Calculated properties

Within r²SCAN, rhombohedral TiBiRu2O6 (space group R3) is found to have a largest spin moment on one atom of 0.566 μB. Within revTPSS, the neutral N_i defect in tetragonal Ti5SiN8 (space group I-4) (28 atoms per supercell) is found to have a largest spin moment on one atom of 0.206 μB. Within GGA-PBEsol, the (0001) surface of Ni9Al2Ge (space group P-3m1) (18.3 Å film) is found to have a largest spin moment on one atom of 0.004 μB. Within r²SCAN, a neutral Sr interstitial in LiSrN (space group P42/mmc) (24-atom cell) is found to have a largest spin moment on one atom of 0.000 μB. The (010) face of monoclinic MnSbS2Br (space group C2/m) (7.6 Å thick film) was studied in GGA-PBE, where its largest spin moment on one atom equals 4.625 μB. N substituting for O in rutile TiO2 (space group P42/mnm) (1 in 16) was studied in GGA-PBEsol (remark: doubtful), where its largest spin moment on one atom equals 0.515 μB. rhombohedral NaCrSe2 (space group R-3m) was studied in DFT-LDA, where its largest spin moment on one atom equals 3.370 μB. Experiment gives it an ordered moment of 2.36 μB (for Cr, powder neutron diffraction). Within GGA-PBEsol, GdLuO3 (space group P3m1) is found to have a largest spin moment on one atom of 6.772 μB. Within GGA-PBEsol, MgGdGa (space group P-62m) is found to have a largest spin moment on one atom of 6.971 μB. Within DFT-LDA, a nanosheet of rhombohedral MnBi2Se2Te2 (space group R-3m) (thickness of 2 layers) is found to have a largest spin moment on one atom of 4.359 μB. The (11-20) face of rhombohedral EuSrAsI (space group R3m) (8.9 Å thick film) was studied in r²SCAN, where its largest spin moment on one atom equals 6.617 μB. The neutral Vac_Al defect (next to 1 N) in monoclinic In2AlN2P (space group Cm) (36 atoms per supercell) was studied in r²SCAN, where its largest spin moment on one atom equals 0.589 μB. Within GGA-PBEsol, a neutral O vacancy (site 6 of 6) in LuAgV4O12 (space group P-1) (36-atom cell) (remark: doubtful) is found to have a largest spin moment on one atom of 0.977 μB. Within GGA-PBE, the neutral Vac_In defect in normal spinel MgIn2O4 (28 atoms per supercell) is found to have a largest spin moment on one atom of 0.379 μB. The neutral Vac_Zn defect (site 1 of 6) in monoclinic Zn3S2Se (space group Cm) (36 atoms per supercell) was studied in GGA-PBEsol, where its largest spin moment on one atom equals 0.003 μB. The (11-20) surface of NaCrS2 (space group P-3m1) (5.3 Å film) was studied in GGA-PBEsol, where its largest spin moment on one atom equals 2.691 μB.